Calculated properties

H-covered Si(001)-2×1, reaction SiCl2(g) + H* → SiHCl2* (insertion in a surface bond) at a surface Si atom, 2.36 nm² cell; RPBE//r2SCAN+rVV10 (remark: not checked against measurements); activation barrier (from the adsorbed state) 0.47 eV; transition-state energy (relative to the separated reactants) 0.76 eV; reverse barrier 1.83 eV; overall barrier (largest rise from any state to a later one) 0.76 eV
OH-terminated α-cristobalite SiO<sub>2</sub>(101), 4.9 single SiOH/nm², reaction O-MoCl4* + NH3 → O-MoCl3(NH2)* + HCl (co-reactant's ligand exchange; following O-H* + MoCl5 → O-MoCl4* + HCl; the grafted Mo is bonded to one O of the surface), periodic surface cell, 1.63 nm²; r2SCAN+rVV10 (remark: this method missed its lab check on barriers); activation barrier (from the adsorbed state) 1.55 eV; transition-state energy (relative to the separated reactants) 0.03 eV; reverse barrier (from the adsorbed products) 0.21 eV; overall barrier (largest rise from any state to a later one, desorption included) 1.87 eV